DFT-PBEsol gives Se substituting for P (site 3 of 4) in Ga2Al5P4As3 in R3m (1 in 16) a ΔE_sub of 0.52 eV.
DFT (LDA) predicts that a mercury-for-aluminum substitution in BaLaAl2Ge2 in P-3m1, No. 164 (1 in 8) (remark: doubtful: it includes the strain energy of another functional's geometry) has a ΔE_sub of -0.05 eV.